Calculated properties

GGA-PBEsol run on CoRuAgCu (Pmm2) (remark: without LO-TO splitting) finished: top zone-centre optical mode = 255 cm^-1
MACE-MPA-0 (machine-learned potential) run on Rh3Co5 (Pmm2) (remark: without LO-TO splitting) finished: top zone-centre optical mode = 264 cm^-1